First-principles data

formula, space group, system, functional, remark, isotropic ⁷³Ge hyperfine coupling a [MHz], axial ⁷³Ge hyperfine coupling b (A∥ = a + 2b) [MHz]
Ge (germanium), -, "V_Ge–Oᵢ, at the measured lattice, charge -1, spin 1/2, about Cs symmetry, nucleus: Ge with 4 Ge at 2.45 to 2.49 Å, 7.51 Å from the atom with the most spin", PBEsol on HSE06 geometries, probably depends on the cell's size; sensitive to the k-mesh; the isotropic part lacks core polarization, -11.2, -0.65
zinc-blende SiGe, -, "Bᵢ center, an ordered alloy, charge 0, spin 1/2, about Cs symmetry, nucleus: Ge with 1 B at 1.98 Å and 2 Si at 2.32 Å, with the most spin", r²SCAN on HSE06 geometries, this charge is never the stable one; the isotropic part lacks core polarization, -66.4, -21.9
α-quartz germania, P3₁21, "N_O center, charge 0, spin 1/2, about C1 symmetry, nucleus: Ge with 3 O at 1.74 to 1.75 Å and 1 N at 1.82 Å, 1.82 Å from the atom with the most spin, mean of 2 alike", r²SCAN on HSE06 geometries, the isotropic part lacks core polarization, 22.1, -0.55